{"formula": "Sr2TaN3", "sg": "Cmcm", "xc": "r2SCAN with spin–orbit coupling", "valence-band spin splitting [meV]": 0.00, "coefficient α of the SOC-induced valence-band spin splitting [eV Å]": 0.00, "conduction band spin-splitting energy [meV]": 0.00, "conduction-band spin-splitting constant α [eV Å]": 0.00}